formula & case & functional & remark & result \\
\hline
underdense amorphous InGaZnO4 of density 5.53 g/cm³ & O atom (bonded to 2 In and 2 Zn; 2.67 Å from the defect) at an O vacancy holding two H (charge +2; as one H on metal and a hydroxyl; the missing O was bonded to 2 In, 1 Ga and 1 Zn; nearest metals Ga at 1.7 Å, Zn at 2.0 Å, In at 2.6 Å, In at 2.9 Å and Ga at 3.1 Å) & HSE06 on r2SCAN geometries & such values missed their lab check; a learned potential made the glass & ¹⁷O quadrupolar coupling constant C_Q -1.91 MHz \\
a-InGaZnO (In:Ga:Zn = 2:1:1) & O atom (bonded to 3 In and 1 Zn; 3.13 Å from the defect) at interstitial H (charge -1; as a hydroxyl; nearest metals Ga at 2.4 Å, Zn at 2.5 Å, In at 2.6 Å, Zn at 2.7 Å and Ga at 3.1 Å) & DFT-r2SCAN & such values missed their lab check; a learned potential made the glass; metals trap two of the electrons, and in HSE06 such forms are almost never as stable as charge +1; includes a lasting rearrangement of the glass & ¹⁷O quadrupolar coupling constant C_Q -1.84 MHz; quadrupolar asymmetry 0.71 \\